hexagonal titanium diboride (P6/mmm), Re diffusion by exchange with a vacancy, occupying the Ti lattice site, associated with a missing Ti atom; r2SCAN; Bader charge on Re in the most stable configuration: 0.65 e; magnetic moment of Re in the lowest-energy state: 0 μ_B; relaxation volume Ω_rel of the lowest-energy state: -3.5 Å^3; shortest Re–B interatomic distance in the most stable configuration: 2.35 Å; shortest Re–Ti interatomic distance in the most stable configuration: 3.01 Å
Re_Ti substitutional defect in amorphous Ti35Al15N50, mean value over the sites sampled; r2SCAN (remark: a learned potential made the glass); Bader charge of Re: 1.03 e; volume of the Bader basin of Re: 15.6 Å^3; magnetic moment of Re: 0.1 μ_B; shortest interatomic distance from Re: 2.03 Å